sodium lanthanum titanate (NaLaTi₂O₆) [P4/mmm]
functional: MACE-MPA-0 (machine-learned potential)
average volume per atom: 12 A^3/atom

MgCd₂ZnS₄ [Pmmm], at 6 GPa
functional: SevenNet-0 (machine-learned potential)
average volume per atom: 18 A^3/atom